Calculated properties

At the DFT-PBEsol level, a neutral missing S atom in Al2S3 [#167] (30 atoms per supercell) shows an average outward displacement of the defect's nearest neighbors of -0.191 Å and a maximum displacement of a host atom from its unrelaxed position of 0.541 Å. At the DFT-PBEsol level, the (001) facet of rock-salt InN (t_film = 20.9 Å) (remark: doubtful) shows a work function φ of 4.30 eV. At the DFT-PBE level, Pd2GeSi [Pmn21] shows a DOS within ~0.4 eV of E_F of 0.272 states/eV per atom. At the DFT-PBE level, BaCaLiMgZn2 [#6] shows a formation enthalpy of -0.12 eV/atom. At the DFT-PBE level, AlGa3NAs3 [Cm] shows a mixing energy relative to Ga4NAs3 and Al4NAs3 in the I-42m structure of -0.507 meV atom⁻¹. At the DFT-PBE level, TaMn2Al [Fm-3m] shows a magnetization M of 0.50 Bohr magnetons per atom. According to r2SCAN+SOC, GeSiW [#38] has a DOS within ~0.4 eV of E_F of 0.165 states/eV per atom. Experimentally, CdS (F-43m) has a band gap of 2.5 eV (cubic, direct). According to PBE+D4, zinc-blende CdS has a theoretical energy band gap of 1.05 eV. At the DFT (LDA) level, the (110) facet of Au2CsSc3Te6 [#12] (t_film = 8.0 Å) shows a surface formation energy of 0.47 J/m². According to PET-OMAD-S (machine-learned potential), a sheet of BiSbSeTe2 has a formation enthalpy of -0.19 eV/atom. At the rSCAN level, the (110) facet of CaF2-type Al2Pt (t_film = 4.2 Å) (remark: doubtful: it includes the strain energy of another functional's geometry) shows a surface formation energy of 1.49 J/m². At the DFT-PBE level, a neutral O interstitial in MgMn3F8 [Immm] (24-atom cell) (remark: doubtful) shows a maximum local spin moment of 4.556 μB.